Simulation summary

reaction Mo(CH2CHCH2)Cp(CO)2* → MoCp(CO)2* + CH2CHCH2* on Mo(321) precovered with 6.6 CO per nm², 1.67 nm² cell
functional: rev-vdW-DF2
remark: this method missed its lab check on clean surfaces' barriers; the barrier may be far too high, as the path may not begin at the reactant's lowest pose; any barrier to entering the layer is left out; the saddle is mainly another motion than the bond's breaking
E$_{a}$,app (from the gas-phase reactant): -3.07 eV

cristobalite-like GeSe2 (space group I-42d), B on Se's site
functional: hybrid DFT (HSE06)
remark: a charge may not be stable; the host's gap may be too narrow
(−/2−) CTL above the VBM: 2.01 eV
(−/2−) CTL below the CBM: 0.44 eV
(2−/3−) CTL above the VBM: 2.07 eV
(2−/3−) CTL below the CBM: 0.37 eV

silicon (100) surface (2×1) whose dimers each carry one hydrogen atom and one NH$_{2}$ group, with all the groups on the same side of the row, C atom (in C4F6; bonded to F and 2 C, and to Si of the surface; one of 2 alike) of reacted hexafluorobutadiene (turned into C4H4F6N2 (with H4N2 from the slab, on Si)), coverage 0.85 per nm²
functional: HSE06 ΔSCF on r²SCAN+rVV10 geometries
remark: not checked against measurements; other products may be lower
C 1s BE shift referenced to C bonded to 2 C and F in gas-phase C$_{4}$F$_{6}$: -3.14 eV

gas-phase dissociative ionization e⁻ + Ga(SMe)3 → Ga(SMe)2 + SMe⁺ (rearranged) + 2 e⁻
functional: ωB97M-V//ωB97X-D3(BJ)
remark: not checked against measurements
thermodynamic energy threshold E$_{thr}$ at 0 K: 11.19 eV

4H-SiC, S–Si defect pair (S$_\text{C}$–Si$_\text{C}$), 4H polytype, charge +2, C1 symmetry, local vibrational mode: the 2nd highest of 3, in a phonon gap
functional: DFT (r2SCAN)
remark: its lab check passed, but had no case like this
vibrational frequency in the harmonic approximation: 684 cm^-1
harmonic vibrational frequency with silicon-30 substituted for the defect's silicon-28 atom: 673 cm^-1
ν̃_harm (²⁸Si → ³⁰Si at one Si atom 2.14 Å from the defect's Si): 677 cm^-1

pristine W(110), ordered monolayer of the amine C6H7N (R-NH2 → RNH2*, R = phenyl)
functional: BEEF-vdW on rev-vdW-DF2 geometries
remark: this kind of calculation missed its lab check; at one density or more, a ring has leant over, and binds through its carbons
optimal packing density among 3.54, 4.04 and 4.72 (lowest energy per molecule): 4.04 molecules/nm²

acetylacetone (enol) adsorbed on bare IrO2(110), coverage 0.83 per nm², reacted: split into C5H7O2 (on Ir) and H (on O), 1 C-H bond opened
functional: vdW-DF2
remark: the same calculation in r2SCAN+rVV10 missed its lab check; the thin slab distorts; other products may be lower
E$_{ads}$ for reactive adsorption from the gas phase (negative if exothermic): -3.00 eV

amorphous In-Ga-Zn oxide (In:Ga:Zn = 2:1:2), O atom (of a hydroxyl; neighbours Ga at 1.98 Å (which has 4 O), In at 2.24 Å (5 O), In at 2.31 Å (6 O); H at 1.031 Å; 1.03 Å from the defect) at interstitial H (charge +1; as a hydroxyl; nearest metals In at 2.6 Å, In at 2.7 Å, Ga at 2.7 Å, In at 2.8 Å and In at 3.0 Å), 1 eV broadening, energy scale calibrated to ZnO's measured peak
functional: r²SCAN with a full core hole
remark: such values missed their lab check; a learned potential made the glass
photon energy at which the O K-edge absorption cross section first reaches 0.25 Mb: 532.93 eV
normalized first moment of the O K-edge XAS spectrum over 528–548 eV: 539.94 eV
photon energy of the 1st of 2 absorption maxima at the oxygen K edge: 534.4 eV
O K-edge absorption peak energy (2nd of 2 peaks): 540.2 eV

bare cubic TaN(100), distorted, C atom (bonded to 2 H, N and C; one of 4 alike) of intact adsorbed Zr(NEtMe)4, coverage 0.65 per nm²
functional: r²SCAN on r²SCAN+rVV10 geometries
remark: the thin slab distorts; the surface is metastable, as it has a lower form; the hole is probably overscreened in this small cell
final-state Bader charge of C, including the core-hole charge: -0.73 e
Bader electrons gained by the adsorbate upon core-hole creation (overestimates the charge transfer): 0.56

pristine Cu(111), F atom (bonded to C; one of 2 alike) of intact adsorbed CF2, coverage 1.14 per nm²
functional: RPBE ΔSCF on r²SCAN+rVV10 geometries
remark: not checked against measurements
ΔBE(F 1s) vs. F bonded to C in CF$_{2}$(g) (adsorbate-free surface work function Φ added): -4.84 eV

amorphous multicomponent oxide with In, Ga and Zn cations in a mole ratio of 2:1:3, In atom (bonded to 5 O; to 6 O without the defect; 2.28 Å from the defect) at an O vacancy with one H 2.6 Å away (charge -1; as H on metal; the missing O was bonded to 3 In and 1 Zn; the metals nearest to the vacant site are In at 1.8 Å, Zn at 2.3 Å, In at 2.3 Å, In at 2.6 Å and Zn at 2.8 Å)
functional: DFT (r2SCAN)
remark: not checked against measurements; a learned potential made the glass; it may ionize in a larger cell; metals trap two of the electrons, and in HSE06 such forms are almost never as stable as charge +1; without the cell's charged background, about 0.2 eV higher per unit of positive charge; with the core hole its sign may differ
In 1s binding energy shift without final-state effects, relative to the In average in the defect-free film: -0.20 eV
ΔE$_{B}$(In 1s, initial state) with respect to the same site in the defect-free cell: 0.21 eV

step in which adsorbed CHCHCH and adsorbed O react to give adsorbed CHCHC and adsorbed OH on Rh(100)
functional: harmonic transition-state theory on rev-vdW-DF2
remark: this method missed its lab check on barriers
log10 k$_{fwd}$ (s⁻¹ per site, unit coverages) at 200 °C: 5.1
log10 k$_{fwd}$ (s⁻¹ per site, unit coverages) at 300 °C: 6.4
log10 k$_{fwd}$ (s⁻¹ per site, unit coverages) at 400 °C: 7.3
log10 of the backward rate constant in site⁻¹ s⁻¹ at 300 °C and unit coverages: 8.5

single Au adatom on 3% biaxially tensile-strained Ag(111)
functional: r²SCAN+rVV10
shortest distance to an Ag atom at the most stable adsorption site: 2.69 Å
perpendicular height over the clean surface's highest atom, in the most favorable site: 2.00 Å
net Bader charge at the lowest-energy adsorption site: -0.34 e
abs(m$_{s}$) of the adatom from Hirshfeld partitioning, lowest-energy adsorption site: 0.00 μ_B
energy in the hcp hollow less that in the fcc hollow: 0.019 eV

Si$_{4}$O$_{5}$N$_{2}$ layer on the (001) surface of silicon, Si dangling bond (backed by two N and one O) with B in place of the Si (charge 0; 4.0 Å into the amorphous Si4O5N2 from the interface; nearest its centre are B at 0.0 Å, O at 1.4 Å and N at 1.5 Å) in a stack
functional: PBEsol on HSE06 geometries
remark: atoms' shifts narrowly missed their lab check; one small model of the interface
defect-induced initial-state Si 2p core-level shift for one atom 3.1 Å from the defect center: 0.18 eV
defect-induced initial-state N 1s core-level shift for one atom 3.2 Å from the defect center: 0.04 eV
defect-induced initial-state O 1s core-level shift for one atom 3.4 Å from the defect center: -0.01 eV
defect-induced initial-state O 1s binding-energy shift for one atom 3.7 Å from the defect center (lower-valued of 2 site types at that distance): -0.01 eV
defect-induced initial-state O 1s binding-energy shift for one atom 3.7 Å from the defect center (higher-valued of 2 site types at that distance): 0.05 eV
mean defect-induced chemical shift of the nitrogen 1s binding energy (initial state, 2 atoms at 3.8 Å from the defect centre): 0.03 eV

amorphous multicomponent oxide with In, Ga and Zn cations in a mole ratio of 3:2:1, Zn atom (bonded to 5 O at 1.92 to 2.37 Å), defect-free, quenched sample 8
functional: r²SCAN with semicore states
remark: such values missed their lab check; a learned potential made the glass
C_Q(⁶⁷Zn): 14.2 MHz

additional N atom in a-W$_{4}$N, mean over cells, without zero-point energy
functional: RPBE on rescaled r²SCAN geometries
remark: not checked against measurements; the glass itself settled at a site, which makes this unsure; the glass itself settled at a saddle, which makes this unsure; exchange with the host's own atoms wasn't searched, and may be easier; for H in metallic glasses such barriers are mostly above the measured ones; a learned potential made the glass
E$_{a}$ for diffusion: 1.98 eV